Calculations on a (100) slab of orthorhombic hafnium diphosphide (HfP2) [Pnma] (terminated by P over P and Hf) with DFT (r2SCAN) yield a surface energy per unit area of 1.40 J m⁻².